Simulation summary

compound, symmetry, method, bulk modulus B0 [GPa]
Ba2AuP, Fm-3m, DFT (LDA), 49